Calculated properties

| formula | symmetry | case | method | remark | result |
|---|---|---|---|---|---|
| amorphous oxide with a metal composition of In:Ga:Zn = 2:2:1 | - | O atom (bonded to 2 In, 1 Ga and 1 Zn; 3.84 Å from the defect) at interstitial H (charge +1; as a hydroxyl; nearest metals Ga at 2.3 Å, Ga at 2.5 Å, Zn at 2.6 Å, In at 2.7 Å and Zn at 3.2 Å) | DFT (r2SCAN) | not checked against measurements; a learned potential made the glass; without the cell's charged background, about 0.2 eV higher per unit of positive charge; with the core hole its sign may differ | O 1s BE shift (initial state only) vs. mean O BE of the defect-free film -0.39 eV; O 1s binding energy shift in the initial-state approximation, relative to the same atom without the defect 0.12 eV |
| wurtzite-structured Al0.67Sc0.33N(0001) thin film with ruthenium (0001) top and bottom electrodes shorted together | - | 6 cation planes thick, ordered alloy with zigzag chains of the rarer cation, hcp Ru strained to fit the film, abrupt single-domain model | PBEsol with a finer k-mesh on r2SCAN+rVV10 geometries | the same calculation in HSE06 missed its lab check; the film is so thin that its interfaces distort its middle | electron injection barrier at the electrode from which the polarization points away 1.00 eV; electron Schottky barrier height with polarization pointing toward the interface 1.46 eV; p-type Schottky barrier with polarisation pointing away from the interface 1.75 eV; p-type SBH (polarization into the interface) 1.29 eV |
| gaseous AuI | - | name: gold monoiodide | ωB97M-V//ωB97X-D3(BJ) | not checked against measurements | adiabatic electron affinity (AEA) 2.00 eV |
| the reaction H2* + F* → HF* + H* on Al-terminated Al3Ti(110) | - | - | optB88-vdW//rev-vdW-DF2 | not checked against measurements | reaction energy E_rxn, non-interacting separate adsorbates 1.26 eV |
| reaction Ru(C6H6)(chd)* → Ru(cyclo[CH2CHCHCHCHCH])(C6H6)* + H* on Ru(0001) precovered with 7.5 O per nm² | - | 1.59 nm² cell, chd: 1,3-cyclohexadiene | r2SCAN+rVV10//rev-vdW-DF2 | the same calculation in rev-vdW-DF2 missed its lab check on clean surfaces' barriers; any barrier to entering the layer is left out | E_TS relative to the gas-phase reactant -0.39 eV |
| amorphous Ga-Zn-O with Ga:Zn = 2:1 | - | O vacancy (charge +1; the missing O was bonded to 2 Ga and 1 Zn; nearest metals Ga at 1.8 Å, Zn at 2.4 Å, Ga at 3.0 Å, Ga at 3.1 Å and Ga at 3.2 Å) | DFT (r2SCAN) | not checked against measurements; a learned potential made the glass; this form is never the stable one in HSE06 | RMS field spread σ_B of the whole In, Ga and H EPR hyperfine pattern about its center of gravity 134.1 mT; rms EPR linewidth ΔB_rms (whole pattern, In, Ga and H hyperfine structure, top-contributing nucleus left out) 3.4 mT; spin-density participation ratio normalised to a cell of about 170 atoms 0.020 |
| initially bare Si(100), with buckled dimers (p(2×2)), after adding 10.2 Cl per nm² | - | one impact of a neutral 25 eV Ar atom, incident along the normal, on a line that passes 1.95 Å from Cl 1.1 Å below the top and 1.75 Å from Si 4.3 Å below the top, slab at 0 K, depths below the host's highest atom, negative above it | r2SCAN molecular dynamics | one trajectory, not a mean | slab kinetic energy at 452.4 fs 6.84 eV; slab kinetic energy at 494.4 fs 7.21 eV |
| amorphous Ta2O5 surface with an OH density of 4.7 nm⁻² | - | reaction OH* + BuPO3H2 → O2P(OH)Bu* + H2O (BuPO3H2 = butylphosphonic acid), 1.27 nm² cell | rev-vdW-DF2//r2SCAN+rVV10 | r2SCAN+rVV10 missed its lab check on barriers; a higher saddle may lie on the way; a lower path may exist; one patch of a glass that a learned potential made; the slab has a lower form | activation barrier relative to the adsorbed state 0.12 eV; transition-state level, with the zero of energy at the separated reactants -1.91 eV |
| gaseous HfCl4 | - | name: hafnium tetrachloride | binary-encounter-Bethe (BEB) theory on Hartree-Fock orbitals with an ωB97M-V threshold | not checked against measurements; Hartree-Fock's electronic state may differ from DFT's | electron-impact total ionization cross section (TICS) at 100 eV 14.8 Å²; electron-impact total ionization cross section (TICS) at 200 eV 11.6 Å²; electron-impact total ionization cross section (TICS) at 500 eV 6.70 Å²; electron-impact total ionization cross section (TICS) at 1000 eV 4.04 Å² |
| low quartz (SiO2) | - | Y_Si defect, in its lowest form at each charge | HSEsol | not checked against measurements | P_min (q = -1, E_F at VBM), lowest principal value of the elastic dipole tensor P_ij (P > 0 for expansion) -0.3 eV; middle eigenvalue of the elastic dipole tensor, charge state -1, E_F at the valence band maximum (positive for lattice expansion) 5.3 eV; largest principal value of the elastic dipole tensor in charge state -1 with the Fermi level at the VBM (positive for lattice expansion) 13.6 eV |
| NiCp(NO) adsorbed on Al/Ni-terminated NiAl(110) | - | - | RPBE//rev-vdW-DF2 | the same calculation in rev-vdW-DF2 missed its lab check | ΔE_ads (negative for stable adsorption) -0.57 eV; E_f [Ni(s)/CH4(g)/NH3(g)/H2O(g)/H2(g) references] 9.02 eV |
| wurtzite GaN | P6_3mc | N_Ga defect, charge +1, spin 1/2, about C3v symmetry, nucleus: Ga with 4 N at 1.91 to 2.04 Å, 2.91 Å from the atom with the most spin, mean of 3 alike | DD-PBE0 on HSE06 geometries | - | ⁶⁹Ga quadrupole coupling constant 27.8 MHz; net unpaired spin inside the atomic Voronoi polyhedron 0.016 electrons |
| neutral aqueous hydrolysis of Si(OH)2F–OSi(OH)3 (a cluster mimicking SiO2) at the Si–O bond | - | 3 further explicit waters, in pure water, associative path | ωB97M-V/C-PCM//B3LYP-D4 | this method missed its lab check | Gibbs free energy change from the separated reactants to the product complex at 25 °C 19.6 kJ mol⁻¹ |
| bare monoclinic HfO2(-111) | - | F atom (in F3Si; bonded to Si; one of 2 alike) of reacted SiF4 (split into F3Si (on Hf and O) and F (on Hf)), coverage 0.76 per nm² | HSE06 ΔSCF on r2SCAN+rVV10 geometries | not checked against measurements; other products may be lower | ΔBE(F 1s) vs. F bonded to Si in SiF4(g) -1.85 eV |
| the gas-phase dissociative ionization e⁻ + SeMe(NCO) → Se(NCO)⁺ + CH3 + 2 e⁻ | - | - | r2SCAN-D4//ωB97X-D3(BJ) | not checked against measurements | thermochemical threshold E_th(0 K) 11.35 eV |
| SiFI2 adsorbed on the (111) facet of NiSi2 with Si as the terminating layer | - | - | r2SCAN+rVV10//rev-vdW-DF2 | the same calculation in rev-vdW-DF2 missed its lab check | E_f (vs. HF(g), SiH4(g), HI(g), H2(g)) -3.80 eV |
| Ti antisite (Si site, 2.6 Å below the surface) in Si/Ti-terminated Ti5Si3(0001) | - | - | BEEF-vdW on rescaled rev-vdW-DF2 geometries | the same calculation in rev-vdW-DF2 missed its lab check on pure metals | energy to replace one silicon atom with titanium using the elemental solids as reservoirs 2.71 eV; E_seg (vs. equivalent site 5.1 Å deep, negative when this site is preferred) -0.32 eV |
| 4H-SiC (P63mc) doped with 7.6×10²⁰ cm⁻³ N (1.56% of the Si sublattice) | - | periodic array of neutral dopants, site beside 4 C (quasi-cubic), at the undoped r2SCAN lattice, site symmetry m, no spin-orbit coupling | HSE06 on r2SCAN geometries | not checked against measurements; another form is close in energy, and other methods may prefer it | calculated occupied–unoccupied gap of the doped cell on the sampled k-grid 1.436 eV |
| layered hexagonal (held flat) AlN with Gd on 16.7% of the cation sites | - | clamped to the wurtzite phase's (0001) plane at +1% biaxial strain, one quasi-random Al40Gd8N48 cell | HSE06 on r2SCAN+rVV10 geometries | not checked against measurements; 4f levels left out | anion-aligned VBM shift from the wurtzite film 1.09 eV; CBM relative to the wurtzite film's CBM (anion-aligned) -0.28 eV |
| a (001) superlattice of rutile TiO2 and HfO2 | - | 3 and 1 cation planes in turn, stress-free, space group Imma, the ideal rutile cell's axes a ≤ b, single domain at 0 K and fixed strain | DFT-PBEsol | the same calculation in r2SCAN+rVV10 missed its lab check; undoped rutile TiO2 comes out much too soft | dielectric constant κ normal to the layers, averaged over the field range ±1 MV/cm 212; polarization change ΔP_⊥ under 1 MV/cm applied normal to the layers 18.69 μC/cm2; dielectric energy density under a field of 1 MV/cm applied normal to the layers 7.81 J/cm³ |
| AlH3(N(CH3)3) adsorbed on Al-terminated θ-CuAl2(001) precovered with 1.1 dmap per nm² | - | 1.83 nm² cell, dmap: 1-dimethylamino-2-propoxide | r2SCAN+rVV10//rev-vdW-DF2 | the same calculation in rev-vdW-DF2 missed its lab check on clean surfaces; the surface itself rearranges; the clean surface's cell may differ in width | adsorption energy difference from the bare surface (positive if weaker) 0.22 eV |
| gas-phase reaction SiH3(dmp) → SiH3 + dmp | - | dmp: 3-dimethylaminopropyl | CCSD(T)//PBE0-D3(BJ) | not checked against measurements | ΔH_diss(298 K) of the bond 359.4 kJ mol⁻¹ |
| decomposition of surface-bound CH3OH to surface-bound CH2OH and H on Rh(111) with 3.0 coadsorbed CH2CHCH2 per nm² | - | 1.01 nm² cell | optB88-vdW//rev-vdW-DF2 | the same calculation in rev-vdW-DF2 missed its lab check on clean surfaces' barriers; it binds differently on the clean surface | ΔE_TS relative to the clean surface (gas-phase reference for both) 0.17 eV |
| the gas-phase dissociative electron attachment e⁻ + GeMe3(SiCl3) → GeMe3⁻ + SiCl3 | - | - | B2GP-PLYP-D3(BJ)//ωB97X-D3(BJ) | not checked against measurements | thermochemical threshold E_th(0 K) 2.24 eV |